DFT results

According to r2SCAN+D4, Al5P2AsN2 [I-4m2] (remark: without LO-TO splitting) has a highest-frequency Γ mode without LO–TO splitting of 606 cm⁻¹.